First-principles data

| crystal | case | theory | remark | reaction enthalpy at 298 K [eV] |
|---|---|---|---|---|
| the reaction Rh(CH2CHCHCH2)Cp(g) + 18 HCOOH(g) → Rh(s) + 27 CO(g) + 29/2 H2(g) + 9 H2O(g) | - | ωB97M-V with measured sublimation enthalpies | this method missed its lab check | 15.55 |
| reaction Nb(N(CH3)2)5(g) + Si2H6(g) → NbSi2(s) + 5 CH3NCH2(g) + 11/2 H2(g) | - | ωB97M(2) with measured sublimation enthalpies and rev-vdW-DF2's formation energy of the solid | the same calculation in ωB97M-V missed its lab check | 3.34 |
| Ru(CH2CHCHCH2)(CO)3(g) + 4 NH3(g) → Ru(s) + 4 HCN(g) + 3 CO(g) + 7 H2(g) | - | ωB97M-V with measured sublimation enthalpies | this method missed its lab check | 8.05 |
| reaction Mo(CO)6(g) + 2 SiH2I2(g) → MoSi2(s) + 6 CO(g) + 4 HI(g) | - | ωB97M-V with measured sublimation enthalpies and rev-vdW-DF2's formation energy of the solid | this method missed its lab check | 2.97 |
| reaction Pt(MeCp)(CH3)3(g) + 1/2 Si2H6(g) → PtSi(s) + cyclo[C(CH2)CHCHCHCH](g) + 3/2 C2H4(g) + 7/2 H2(g) | - | ωB97M(2) with measured sublimation enthalpies and rev-vdW-DF2's formation energy of the solid | the same calculation in ωB97M-V missed its lab check | -0.17 |
| reaction Ir(EtCp)(CO)2(g) + 1/4 O2(g) → Ir(s) + cyclo[C(CHCH3)CHCHCHCH](g) + 2 CO(g) + 1/2 H2O(g) | - | ωB97M(2) with measured sublimation enthalpies | the same calculation in ωB97M-V missed its lab check | 1.52 |
| the reaction Ru(tmm)(CO)3(g) + 1/3 Si3H8(g) → RuSi(s) + 2 C2H4(g) + 3 CO(g) + 1/3 H2(g) | tmm: trimethylenemethane | CCSD(T) with measured sublimation enthalpies and rev-vdW-DF2's formation energy of the solid | - | 0.12 |
| the reaction 2 Ir(acac)3(g) + 9 Al(N(CH3)2)3(g) → Ir2Al9(s) + 15 CH3NCH2(g) + 12 C2H4(g) + 12 HCN(g) + 12 CO(g) + 45/2 H2(g) + 6 CH4(g) | acac: acetylacetonate | ωB97M-V with measured sublimation enthalpies and rev-vdW-DF2's formation energy of the solid | this method missed its lab check | 51.21 |
| reaction 9 AlH3(N(CH3)3)(g) + Co2(CO)8(g) → Co2Al9(s) + 9 N(CH3)3(g) + 8 CO(g) + 27/2 H2(g) | - | ωB97M(2) with measured sublimation enthalpies and rev-vdW-DF2's formation energy of the solid | the same calculation in ωB97M-V missed its lab check | 6.33 |
| reaction TiCl4(g) + 1/2 [AlCl3]2(g) + 7/2 H2(g) → TiAl(s) + 7 HCl(g) | - | ωB97M-V with measured sublimation enthalpies and rev-vdW-DF2's formation energy of the solid | this method missed its lab check | 6.66 |
| reaction CoCl2(g) + H2O(g) → Co(s) + 1/2 O2(g) + 2 HCl(g) | - | ωB97M-V with measured sublimation enthalpies | this method missed its lab check | 1.52 |
| reaction 4 AlH3(N(CH3)3)(g) + NiCp(NO)(g) → NiAl3(s) + AlCp(g) + 4 N(CH3)3(g) + 7/2 H2(g) + NH3(g) + H2O(g) | - | ωB97M(2) with measured sublimation enthalpies and rev-vdW-DF2's formation energy of the solid | the same calculation in ωB97M-V missed its lab check | -3.07 |
| the reaction 3 Ir(acac)(CO)2(g) + 10 SiH3Cl(g) → Ir3Si5(s) + 3 CH3C(O)CHCCH2(g) + 5 SiCl2(g) + 3/2 CO2(g) + 9/2 CO(g) + 15 H2(g) + 3/2 H2O(g) | acac: acetylacetonate | CCSD(T) with measured sublimation enthalpies and rev-vdW-DF2's formation energy of the solid | - | 7.96 |
| the reaction TaI5(g) + 13/4 SiH2Cl2(g) → TaSi2(s) + 5/4 SiI4(g) + 13/2 HCl(g) | - | ωB97M-V with measured sublimation enthalpies and rev-vdW-DF2's formation energy of the solid | this method missed its lab check | 2.68 |
| reaction 2 Ni(tmeda)Cl2(g) + SiH4(g) → Ni2Si(s) + 2 tmeda(g) + 4 HCl(g) | tmeda: tetramethylethylenediamine | ωB97M-V with measured sublimation enthalpies and rev-vdW-DF2's formation energy of the solid | this method missed its lab check | 0.52 |
| reaction CoCp(CO)2(g) + 2 SiH4(g) → CoSi2(s) + CpH(g) + 2 CO(g) + 7/2 H2(g) | - | ωB97M-V with measured sublimation enthalpies and rev-vdW-DF2's formation energy of the solid | this method missed its lab check | -1.83 |
| reaction Ti(CH3)Cl3(g) + 2 SiCl4(g) + 6 H2(g) → TiSi2(s) + CH4(g) + 11 HCl(g) | - | ωB97M(2) with measured sublimation enthalpies and rev-vdW-DF2's formation energy of the solid | the same calculation in ωB97M-V missed its lab check | 6.59 |
| reaction Mo((CH3)3CN)2Cl2(g) + 2/3 NH3(g) → Mo(s) + 2 CH3C(CH2)CH3(g) + H2(g) + 4/3 N2(g) + 2 HCl(g) | - | ωB97M(2) with measured sublimation enthalpies | the same calculation in ωB97M-V missed its lab check | 2.12 |
| reaction NiCl2(g) → Ni(s) + Cl2(g) | - | CCSD(T) with measured sublimation enthalpies | - | 0.62 |
| reaction 7/2 [AlH(CH3)2]2(g) + TiF4(g) → TiAl2(s) + 4 Al(CH3)2F(g) + AlH2(CH3)(g) + 5 CH4(g) | - | ωB97M-V with measured sublimation enthalpies and rev-vdW-DF2's formation energy of the solid | this method missed its lab check | -2.04 |
| reaction IrCp(CO)2(g) + 2 Al(C2H5)3(g) → IrAl(s) + AlCp(g) + 3 C2H4(g) + 3 C2H6(g) + 2 CO(g) | - | CCSD(T) with measured sublimation enthalpies and rev-vdW-DF2's formation energy of the solid | - | 0.10 |